DFT results

Formula  Space group  Case  Functional  Result  experiment
GaInSb2  P3m1  -  PET-OMAD-S (machine-learned potential)  elastic constant C44 18.89 GPa  -
AlIn3N4  P3m1  -  PET-OMAD-S (machine-learned potential)  elastic constant C44 47.66 GPa; Poisson's ratio (Hill average) 0.327; Vickers hardness (empirical estimate) 8.458 GPa; longitudinal speed of sound in a polycrystal 5.906 km/s; transverse speed of sound in a polycrystal 2.998 km/s; elastic Debye temperature 412.7 K  -
In6BAs7  R3m  -  PET-MAD-S 1.6+D3(BJ) (machine-learned potential)  elastic constant C44 24.59 GPa; Poisson's ratio (Hill average) 0.322; Vickers hardness (empirical estimate) 3.668 GPa; longitudinal speed of sound in a polycrystal 4.066 km/s; transverse speed of sound in a polycrystal 2.084 km/s; elastic Debye temperature 234.7 K  -
Cd6SeTe5  P-3m1  -  PET-MAD-S 1.6 (machine-learned potential)  elastic constant C44 27.31 GPa; Poisson's ratio (Hill average) 0.286; longitudinal speed of sound in a polycrystal 3.486 km/s; transverse speed of sound in a polycrystal 1.907 km/s; elastic Debye temperature 210.2 K  -
Sn3N4 (tin nitride)  P31c  -  MACE-MPA-0 (machine-learned potential)  elastic constant C44 38.03 GPa  -
CoAg3  P-6m2  -  MACE-MPA-0 (machine-learned potential)  elastic constant C44 25.38 GPa; Poisson's ratio (Hill average) 0.351; longitudinal speed of sound in a polycrystal 3.852 km/s; transverse speed of sound in a polycrystal 1.844 km/s; elastic Debye temperature 243.0 K  -
HgZn3SeTe3  R3m  -  PET-OMat-S (machine-learned potential)  elastic constant C44 16.66 GPa  -
PdLi2H4  I4/mmm  -  PET-OMat-S (machine-learned potential)  elastic constant C44 8.15 GPa; Poisson's ratio (Hill average) 0.278; longitudinal speed of sound in a polycrystal 4.133 km/s; transverse speed of sound in a polycrystal 2.293 km/s; elastic Debye temperature 361.5 K  -
ScAlO3 (scandium aluminate)  R32  ordered, space group R32, 88% unlike pairs  MACE-MPA-0 (machine-learned potential)  elastic constant C44 79.19 GPa; highest zone-centre vibration of the computed cell 714.1 cm⁻¹; energy relative to the R32 order with 75% unlike pairs 6.558 meV/atom; Poisson's ratio (Hill average) 0.299; longitudinal speed of sound in a polycrystal 9.056 km/s; transverse speed of sound in a polycrystal 4.852 km/s  ScAlO3 (perovskite, Pnma): longitudinal speed of sound 10.08 km/s (isotropic aggregate), transverse speed of sound 5.72 km/s (isotropic aggregate value)
face-centered cubic gold  -  -  GGA-PBE  elastic constant C44 27.94 GPa  C44 42 GPa (cubic, single crystal, 296.5 K)
GaAl3As3Bi  R3m  -  GGA-PBEsol  elastic constant C44 27.99 GPa; Poisson's ratio (Hill average) 0.281; longitudinal speed of sound in a polycrystal 4.592 km/s; transverse speed of sound in a polycrystal 2.534 km/s; elastic Debye temperature 287.8 K  -
InScLu2N4  R3m  -  PET-MAD-S 1.6+D3(BJ) (machine-learned potential)  elastic constant C44 111.2 GPa  -
Sc3C2Cl  P-3m1  -  SevenNet-0 (machine-learned potential)  elastic constant C44 51.26 GPa; Poisson's ratio (Hill average) 0.262; longitudinal speed of sound in a polycrystal 7.435 km/s; transverse speed of sound in a polycrystal 4.224 km/s; elastic Debye temperature 571.6 K  -
Al5GaN6  R3  -  SevenNet-l3i5+D3(BJ) (machine-learned potential)  elastic constant C44 104.2 GPa; Poisson's ratio (Hill average) 0.264; Vickers hardness (empirical estimate) 16.94 GPa; longitudinal speed of sound in a polycrystal 9.621 km/s; transverse speed of sound in a polycrystal 5.450 km/s; elastic Debye temperature 822.0 K  -
YGa2AlN4  P-42m  -  PET-OMat-S (machine-learned potential)  elastic constant C44 72.79 GPa  -
Sn2Si4C5Ge  P3m1  -  PET-OMat-S (machine-learned potential)  elastic constant C44 65.19 GPa; Poisson's ratio (Hill average) 0.259; Vickers hardness (empirical estimate) 11.92 GPa; longitudinal speed of sound in a polycrystal 7.126 km/s; transverse speed of sound in a polycrystal 4.062 km/s; elastic Debye temperature 558.3 K  -
RbH8GaN4  P4/n  -  SevenNet-l3i5+D3(BJ) (machine-learned potential)  elastic constant C44 8.85 GPa; Poisson's ratio (Hill average) 0.235; longitudinal speed of sound in a polycrystal 3.248 km/s; transverse speed of sound in a polycrystal 1.911 km/s; elastic Debye temperature 290.1 K  -
Al3Hf4C6  P63/mmc  -  MACE-MPA-0 (machine-learned potential)  elastic constant C44 151.2 GPa; Poisson's ratio (Hill average) 0.234; longitudinal speed of sound in a polycrystal 6.927 km/s; transverse speed of sound in a polycrystal 4.082 km/s; elastic Debye temperature 586.9 K  -
SnCSi14  P-42m  -  PET-OMat-S (machine-learned potential)  elastic constant C44 69.51 GPa; Poisson's ratio (Hill average) 0.238; Vickers hardness (empirical estimate) 8.574 GPa; longitudinal speed of sound in a polycrystal 7.710 km/s; transverse speed of sound in a polycrystal 4.522 km/s; elastic Debye temperature 553.7 K  -
VTi7  P-6m2  -  GFN1-xTB (tight binding)  elastic constant C44 45.24 GPa; Poisson's ratio (Hill average) 0.328; longitudinal speed of sound in a polycrystal 6.781 km/s; transverse speed of sound in a polycrystal 3.431 km/s; elastic Debye temperature 441.6 K  -
CrAgCs2Cl6  P-3m1  -  PET-OMat-S (machine-learned potential)  elastic constant C44 1.14 GPa  -
CuPt-ordered Ga2PAs  -  -  PET-OMat-S+D3(BJ) (machine-learned potential)  elastic constant C44 38.96 GPa; Poisson's ratio (Hill average) 0.254; Vickers hardness (empirical estimate) 6.643 GPa; longitudinal speed of sound in a polycrystal 5.307 km/s; transverse speed of sound in a polycrystal 3.049 km/s; elastic Debye temperature 362.5 K  -
Ni2RuSi6  P-3m1  -  PET-OMat-S (machine-learned potential)  elastic constant C44 32.51 GPa; Poisson's ratio (Hill average) 0.403; longitudinal speed of sound in a polycrystal 6.166 km/s; transverse speed of sound in a polycrystal 2.489 km/s; elastic Debye temperature 348.4 K  -
In4Al3P7  R3m  -  PET-MAD-S 1.6 (machine-learned potential)  elastic constant C44 32.19 GPa; Poisson's ratio (Hill average) 0.281; Vickers hardness (empirical estimate) 5.488 GPa; longitudinal speed of sound in a polycrystal 5.576 km/s; transverse speed of sound in a polycrystal 3.079 km/s; elastic Debye temperature 357.0 K  -